We ran DFT (r2SCAN) on samarium orthoantimonate (SmSbO4) (space group No. 14) (remark: without LO-TO splitting) and found that its maximum zone-center phonon frequency (no LO-TO splitting) is 767 cm-1.
We ran HSE06 + spin-orbit coupling on electrons in RhAsO4 (space group I41md) and found that its S at carrier concentration 1e+18 cm⁻³ and T = 900 K is -571 uV/K, its S at carrier concentration 1e+19 cm⁻³ and T = 900 K is -374 uV/K and its S at carrier concentration 1e+20 cm⁻³ and T = 900 K is -186 uV/K.
When tricopper silicide (Cu3Si) (space group No. 221) is calculated with DFT (r2SCAN), the phonon cut-off frequency ν_max is 299 cm-1, the arithmetic mean of the phonon frequencies is 185 cm-1, the Debye temperature from the mean phonon frequency is 355 K, the max. phononic bandgap width is 0 cm-1, the vibrational energy at 0 K is 34.4 meV/atom and the isochoric specific heat capacity (298 K) is 0.424 J g⁻¹ K⁻¹.
When CuMg5O6 (space group No. 12) is calculated with DFT (r2SCAN), the RMS atomic displacement (Cu, a axis, 298 K) is 0.068 angstrom, the root-mean-square displacement of copper atoms along b at 298 K is 0.060 angstrom, the rms vibrational amplitude of copper in the c direction at 298 K is 0.068 angstrom, the RMS atomic displacement (Mg, a axis, 298 K) is 0.068 angstrom, the root-mean-square displacement of magnesium atoms along b at 298 K is 0.063 angstrom and the rms vibrational amplitude of magnesium in the c direction at 298 K is 0.068 angstrom.
We ran DFT (r2SCAN) on Mg3WN4 (space group No. 31) (remark: without LO-TO splitting) and found that its maximum zone-center phonon frequency (no LO-TO splitting) is 917 cm-1.
We ran r2SCAN and HSE06 on Pb2GdAl3O8 (space group No. 224) and found that its vibrational frequency with the highest IR intensity is 330 cm-1, its IIR of the strongest band is 4501 km/mol, its sum of IR intensities is 9714 km/mol and its highest polar LO phonon frequency is 953 cm-1.
We ran DFT (r2SCAN) on trizirconium tetranitride (Zr3N4) (space group No. 166) and found that its isochoric specific heat capacity (298 K) is 0.398 J g⁻¹ K⁻¹.
We ran DFT (r2SCAN) on Ba2Cu(PO4)2 (space group No. 12) (temperature: 300 K) and found that its phonon thermal conductivity in the a direction inside one 100 nm grain is 2.0 W/m·K, its b-axis κph within one 100 nm crystallite is 2.7 W/m·K and its lattice thermal conductivity along the c axis within a single 100 nm grain is 1.9 W/m·K.
We ran r2SCAN+rVV10 on PtTe2 (space group P-3m1) and found that its rms vibrational amplitude of platinum in the c direction at 298 K is 0.096 angstrom, its rms vibrational amplitude of platinum in a direction perpendicular to c at 298 K is 0.072 angstrom, its rms vibrational amplitude of tellurium in the c direction at 298 K is 0.097 angstrom and its rms vibrational amplitude of tellurium in a direction perpendicular to c at 298 K is 0.082 angstrom.
We ran r2SCAN+rVV10 on Cu2CdSnTe3Se (space group No. 8) (remark: may be too low, without LO-TO splitting) and found that its phonon cut-off frequency ν_max is 213 cm-1.
When holes in anti-Ruddlesden–Popper Ca4As2O (space group No. 139) is calculated with r2SCAN + spin-orbit coupling, the S at carrier concentration 1e+18 cm⁻³ and T = 600 K is 591 uV/K, the S at carrier concentration 1e+19 cm⁻³ and T = 600 K is 394 uV/K, the S at carrier concentration 1e+20 cm⁻³ and T = 600 K is 210 uV/K and the S at carrier concentration 1e+21 cm⁻³ and T = 600 K is 86 uV/K.
We ran DFT (r2SCAN) on CdZn7Se8 (space group No. 216) and found that its electronic contribution to the dielectric constant is 6.45, its lattice contribution to the permittivity ε_latt is 3.20, its index of refraction is 2.54, its linear birefringence is 0.000, its normal-incidence reflectivity from ε∞ is 0.189 and its electronic polarisability is 57.8 Å³ per formula unit.